Calculations on interstitial Si near the interface of SiO2 on Si(001) (model 3) (at a depth of 0.2 Å in amorphous SiO2 from interface 1, first shell of 2 O + 2 Si for defect charge +2 and 1 O + 2 Si for 0) with hybrid DFT (HSE06) (remark: one site in one model; the defect moves or rebonds away from this site; its depth differs with its charge; this method missed its lab check) yield a transition level above valence band of Si (+1/0) of 0.13 eV, a transition level below conduction band of Si (+1/0) of 1.00 eV, a transition level above valence band of amorphous SiO2 (+1/0) of 3.57 eV and a transition level below conduction band of amorphous SiO2 (+1/0) of 3.91 eV.